Computed values

LAK gives AlGaInP3 (P3m1) ((10-10)-plane biaxial strain: +2%) a computed electronic band gap of 1.75 eV.
GGA-PBE predicts that MgZnO2 (R-3m) has a G_Hill of 74.74 GPa, a Young's modulus E in the Hill approximation of 193.5 GPa and a relative total energy (Pmn21 phase taken as zero) of 42.68 meV/atom.
rev-vdW-DF2 predicts that InB7N8 (Amm2) (pressurized to 2 GPa) has a first-shell N bond distance (max.) of 1.571 Å and a relative volume variation of -4.607 %.
LAK gives Pb2SnS2Te (Imm2) (remark: doubtful) a conduction-band effective mass of 0.17 m₀.
GGA-PBEsol gives Mg3CdSe2Te2 (Pm) a computed direct gap E_g,dir of 1.144 eV.
r²SCAN predicts that Nb2AlScO8 (C222) ((010)-plane biaxial strain: +1.2%) has a computed electronic band gap of 2.27 eV.
GGA-PBE predicts that VTi3O8 (P2/m) has a cell volume per atom of 10.5 Å³/atom.
LDA predicts that 2H-SiC (ε_biax = +1% in the (0001) plane, all other strains zero) has a strain energy per atom of 3.938 meV/atom and an average in-plane stress (tensile positive) of 6.087 GPa.